Calculated properties

Task: estimate the RPBE//rev-vdW-DF2 result for HCOOH(ads) → HCOO(ads) + H(ads) on Rh(111) at a F precoverage of 9.9 nm⁻² (1.01 nm² cell) (remark: the barrier may be too high, as the path starts above the reactants' lowest state; the clean surface's value is doubtful).
Answer: change in apparent activation energy relative to the clean surface, both measured from the gas phase 0.97 eV

Task: estimate the PBE0-D3(BJ)/SMD//B3LYP-D4 result for the aqueous cleavage of the Si-O bond of SiF-O at a corner of the prism Si6O9, on the edge between its two triangles, whose other corners bear H (a cluster model of SiO2) by water (3 further explicit waters, in pure water, associative path) (remark: this method missed its lab check).
Answer: Gibbs energy change ΔG for forming the prereaction complex from the separated reactants at 25 °C 20.5 kJ/mol, Gibbs free energy of the first transition state (Si-O bond formation) relative to the separated reactants at 25 °C 41.9 kJ/mol, Gibbs free energy of the first intermediate (adduct) relative to the separated reactants at 25 °C 32.6 kJ/mol, ΔG of TS2 vs. separated reactants (H transfer, 25 °C) 47.0 kJ/mol, ΔG(IM2) relative to isolated reactants (adduct, T = 25 °C) 37.8 kJ/mol and G(TS3, 2 H transfers) − ΣG(isolated reactants) at 25 °C 60.2 kJ/mol

Q: What does r2SCAN give for an O atom (neighbours In at 2.06 Å (which has 4 O), In at 2.10 Å (6 O), In at 2.23 Å (5 O); 2.81 Å from the defect) at interstitial H (charge -1; as H on metal; nearest metals Zn at 1.6 Å, In at 1.9 Å, Ga at 3.4 Å, Zn at 3.5 Å and Zn at 3.5 Å) in In-Ga-Zn oxide (amorphous, 2:1:2 metal atomic ratio) (remark: not checked against measurements; a learned potential made the glass; usually not the lowest form at this charge; without the cell's charged background, about 0.2 eV higher per unit of positive charge; with the core hole its sign may differ)?
A: The initial-state oxygen 1s core-electron binding energy minus its mean value in the film without defects is -0.54 eV and the initial-state O 1s core-level binding energy shift relative to the same atom in the defect-free structure is -0.37 eV.

Q: What does HSE06 give for Mo on Ga's site in beta-Ga2O3 in C2/m (charge 0, spin 3/2, on the Ga site with 6 O at a mean 2.00 Å, about Cs symmetry, nucleus: O with 2 Ga at 1.82 Å and 1 Mo at 2.06 Å, 2.06 Å from the atom with the most spin)?
A: The a_iso(¹⁷O) is 1.75 MHz, the axial component of the ¹⁷O hyperfine tensor, (A∥ − A_iso)/2 is -1.76 MHz, the ¹⁷O quadrupolar coupling constant CQ is 6.06 MHz, the asymmetry parameter η is 0.30, the N↑ − N↓ in the atom's Voronoi cell is 0.093 electrons and the atomic s spin population ρs (PAW sphere) is -0.001 electrons.

Q: What does HSE06 give for the point defect Si_Y in cubic yttria (charge 0, spin 1/2, on the Y site with 6 O at a mean 2.28 Å, about C1 symmetry, nucleus: O with 4 Y at 2.25 to 2.30 Å, 4.2 Å from the atom with the most spin) (remark: this charge is never the stable one)?
A: The p contribution to the site's PAW-sphere spin magnetisation is 0.007 electrons.

Task: estimate the r2SCAN result for an O atom (bonded to 1 In and 2 Ga; 2.79 Å from the defect) at an O vacancy holding two H (charge 0; as two H on metals; the missing O was bonded to 1 In, 2 Ga and 1 Zn; nearest metals Ga at 2.0 Å, Ga at 2.2 Å, In at 2.3 Å, Zn at 2.8 Å and Ga at 3.4 Å) in In-Ga-Zn oxide (amorphous, 2:3:1 metal atomic ratio) (remark: not checked against measurements; a learned potential made the glass; with the core hole its sign may differ).
Answer: initial-state oxygen 1s core-electron binding energy minus its mean value in the film without defects 0.26 eV and initial-state O 1s core-level binding energy shift relative to the same atom in the defect-free structure 0.03 eV

Q: What does RPBE give for an unbroken Si-N bond near the Si3N4-on-Si(001) interface (0.5 Å into the Si from interface 1, total charge 0, reaction: among the atoms of Si-N + HF, a step that breaks F-H and forms Si-F and N-H) (remark: one path at one site in one model; not checked against measurements)?
A: The energy of reaction (final minus initial state) is -0.03 eV.

Q: What does PBEsol give for the band of the symmetric Ga-Cl stretch of Cl bonded to Ga (mixed with the Si-Ga stretch of Ga bonded to two Cl and Si; motion of the slab's own bonds; one mode per cell) at the reacting site after the step GaCl3(g) → GaCl2* + Cl* (at two bonded surface atoms (bare Si and bare Si)) on otherwise H-terminated Si(110) (1.3 nm² cell) (remark: not checked against measurements; the product may have lower forms; less sure, as it couples to atoms that were held; rough, from few k-points)?
A: The IR intensity per cell summed over both in-plane directions is 52 km/mol.

Q: What does r2SCAN on r2SCAN+rVV10 geometries give for an Al atom (in C2H6Al; bonded to 2 C, and to 2 As of the surface) of the adsorbed product of the step AlMe3 → AlMe2* + Me* on bare InAs(110) surface (coverage 0.64 per nm²) (remark: the product may have lower forms)?
A: The net Bader charge of the aluminum atom in the ground state is 2.16 e, the q_Bader(Al) with the core hole (hole charge included) is 1.69 e and the Bader electrons gained by the adsorbate upon core-hole creation (overestimates the charge transfer) is 0.99.

Task: estimate the BEEF-vdW on rescaled rev-vdW-DF2 geometries result for one Ni atom filling a monovacancy 4.5 Å beneath the Ti(0001) surface (remark: the same calculation in rev-vdW-DF2 missed its lab check on pure metals; magnetic, but relaxed without spin).
Answer: energy change on replacing one Ti with Ni (solid Ti and ferromagnetic solid Ni reservoirs) -0.20 eV

Q: What does r2SCAN ΔSCF give for the Ge_Ga-Ca_Ga associate in gallium nitride (charge 0, atom: N with 1 Ge at 1.83 Å, 2 Ga at 1.93 Å and 1 Ca at 2.25 Å, 1.8 Å from the defect) (remark: such values missed their lab check)?
A: The N 1s XPS chemical shift relative to the defect-free host is -0.25 eV, the initial-state term of ΔEB(N 1s) (defective minus perfect crystal) is -0.40 eV and the core-hole screening component of the nitrogen 1s XPS chemical shift vs. the defect-free crystal is 0.15 eV.

Q: What does HSE06 ΔSCF give for an In atom (bonded to 6 O at 2.14 to 2.37 Å; 2.9 Å from the defect's centre; 2.0 Å into the amorphous In3GaZn2O8 from the interface) at an O vacancy with added H (charge +3; 1.1 Å into the amorphous In3GaZn2O8 from the interface) in a stack of all-amorphous HfO2-on-In3GaZn2O8 stack (remark: atoms' shifts narrowly missed their lab check; one small model of the interface; includes a wider rearrangement of the stack; atoms move off their sites; the passivant doesn't stay bonded at the defect)?
A: The core-level shift (CLS) of In 3d from its mean binding energy inside the pristine (defect-free) amorphous In3GaZn2O8 is 0.89 eV.

Task: estimate the PBEsol on r2SCAN geometries result for the point defect In_Mo in molybdenum phosphide in P-6m2 (rich limits set by the pure elements or spontaneous vacancies, ignoring other compounds) (remark: not checked against measurements).
Answer: In impurity formation energy in the Mo-rich limit, referenced to bulk In 4.28 eV and In impurity formation energy in the P-rich limit, referenced to bulk In 2.75 eV

Q: What does HSE06-D3//r2SCAN+rVV10 give for iPrOH adsorbed on Ge(100)-(2×1), with one OH and one H on each dimer, and every OH on the same side of the row (coverage 0.78 per nm², intact) (remark: not checked against measurements)?
A: The adsorption energy E_ads (negative = exothermic) is -0.85 eV.

Task: estimate the HSE06 result for a C vacancy near the nitrided SiO2/4H-SiC interfaces on both polar faces (3.8 Å into the 4H-SiC from interface 1, the Si face, (0001), of 4H-SiC against nitrided SiO2) (remark: one site in one model; this method missed its lab check).
Answer: trap energy ET − EV for the +2/+1 transition, with EV of 4H-SiC 1.45 eV, trap energy ET − EV for the +1/0 transition, with EV of 4H-SiC 1.58 eV and trap energy ET − EV for the 0/-2 transition, with EV of 4H-SiC 2.58 eV

Q: What does RPBE give for diffusion of the pair of substitutional Si and a vacancy on Al sites along the Σ5 (310)[001] symmetric tilt grain boundary in CsCl-type IrAl (remark: not checked against measurements)?
A: The defect segregation energy, E_seg, from the IrAl bulk to the boundary (negative for attraction) is -0.26 eV.

Task: estimate the PBE0-D3(BJ) on r2SCAN+rVV10 geometries result for the reaction Si-N + CH3OH → Si-OCH3 + H-N of one molecule with one Si-N bond in vitreous Si2N2O (at one 1.72 Å bond picked for a low transition state, with the attacked Si bonded to 1 O and 3 N, and the leaving N to 3 Si at angles of 87° and 122° to the bond) (remark: a learned potential made the glass; the attacked bond doesn't fully break).
Answer: theoretical HOMO–LUMO gap of the transition-state cell at Γ 4.98 eV and theoretical cell bandgap at the Γ point after the reaction 5.00 eV

Task: estimate the r2SCAN result for an In atom (bonded to 5 O; 3.99 Å from the defect) at an O vacancy holding one H (charge -1; as H on metal; the missing O was bonded to 2 In and 2 Zn; nearest metals Zn at 1.7 Å, In at 1.9 Å, Zn at 2.2 Å, In at 2.4 Å and Zn at 3.3 Å) in In-Ga-Zn oxide (amorphous, 3:1:1 metal atomic ratio) (remark: not checked against measurements; a learned potential made the glass; it may ionize in a larger cell; metals trap two of the electrons, and in HSE06 such forms are almost never as stable as charge +1; without the cell's charged background, about 0.2 eV higher per unit of positive charge; with the core hole its sign may differ).
Answer: initial-state indium 1s core-electron binding energy minus its mean value in the film without defects 0.15 eV and initial-state In 1s core-level binding energy shift relative to the same atom in the defect-free structure -0.16 eV

Task: estimate the rev-vdW-DF2 result for IrH(PF3)4(ads) → Ir(PF3)4(ads) + H(ads) on Ir(111) at a N precoverage of 3.7 nm⁻² (1.61 nm² cell) (remark: this method puts whole depositions too far uphill; an adsorbed state may be short-lived).
Answer: ΔE_rxn (species adsorbed separately) -0.61 eV

Task: estimate the LC-ωPBE result for Si dangling bond back-bonded to two Si and one O near the SiO2/Si(001) interface (1.2 Å into the Si from interface 1, total charge 0, reaction: Si• + HF → Si-F + H) (remark: one path at one site in one model; not checked against measurements).
Answer: ΔE_rxn (separated reactants → separated products) -0.40 eV

Task: estimate the HSE06-D3(BJ)//r2SCAN+rVV10 result for the etch step *GaF + HF(g) → *GaF-F + H (on 1 O), where F is shared with In (HF splitting its H-F bond; once the site has reacted with 1 HF) on amorphous InGaZnO4 with no adsorbates or capping groups (at a site with one Ga that starts bonded to O at 1.87, O at 1.89, O at 1.90, O at 1.94 and F at 2.20 Å, 1.16 nm² cell) (remark: not checked against measurements; a barrierless path may exist; a higher saddle may lie on the way; one patch of a glass that a learned potential made; the reference surface relaxed to a lower form; the saddle covers only a later part of the step).
Answer: ΔE‡ relative to the initial state of the path 0.18 eV, E(TS) − E(separated reactants) -0.91 eV and overall activation energy (maximum energy increase from any state to any subsequent state) 0.20 eV

Task: estimate the r2SCAN+rVV10 result for the reaction Ge-Se + CH3OH → Ge-OCH3 + H-Se of one molecule with one Ge-Se bond in vitreous GeSe (at one 2.42 Å bond picked as typical, with the attacked Ge bonded to 3 Se and 1 Ge, and the leaving Se to 2 Ge at an angle of 93° to the bond) (remark: a learned potential made the glass; other bonds change too).
Answer: ZPE correction to ΔE_rxn (relative to the separated gas molecule and glass) -0.04 eV

Q: What does harmonic transition-state theory on rev-vdW-DF2 give for the reaction Al(iPr-amd)(CH3)2* → Al(iPr-amd)(CH3)* + CH3* on Al/Cu-terminated η2-CuAl(001) (axes b < c < a) (iPr-amd: N,N'-diisopropylacetamidinate) (remark: this method missed its lab check on barriers)?
A: The 200 °C forward rate constant, log10(k/s⁻¹) is 12.8, the 300 °C forward rate constant, log10(k/s⁻¹) is 13.1, the 400 °C forward rate constant, log10(k/s⁻¹) is 13.1, the log₁₀(k_−1/s⁻¹), reverse step, per site with θ = 1 for each reacting adsorbate, T = 300 °C is 3.9 and the log10 of the reactive sticking coefficient at 300 °C is 0.0.

Q: What does rev-vdW-DF2 give for the reaction Al(acac)Cl* → Al(acac)* + Cl* on Al-terminated NiAl(100) (acac: acetylacetonate) (remark: an earlier saddle may be higher)?
A: The aluminum-chlorine distance in the activated complex (bond being broken) is 3.40 angstrom, the ν‡ (magnitude of the imaginary frequency, fixed slab) is 49 cm-1, the q_Bader(ads) at the TS is -2.47 e and the ZPE(TS) − ZPE(reactant state) is 0.01 eV.